First-principles data

Formula & System & Functional & Remark & Segregation energy relative to the same defect in bulk CoSi$_{2}$ (negative = favourable) [eV] \\
\hline
diffusion of the Co vacancy along the Σ3 (112)[1-10] symmetric tilt grain boundary in fluorite CoSi2 & - & GGA-PBEsol & not checked against measurements & -0.77 \\
diffusion of the Co vacancy along the coincidence interface of Si-terminated CoSi2(111) with N-terminated WC-type TaN(0001) & matched at 7:12 surface cells, rotated by 10.9°, TaN strained by -2.2% and -2.2% & RPBE & the same calculation in r2SCAN missed its lab check; an idealized interface; a lower structure may exist; the clean interface may be only metastable & -1.29 \\